[r²SCAN+rVV10] orthorhombic Ba₂MgSe₄ (201) surface (C222, no. 21): surface energy = 0.4 J/m²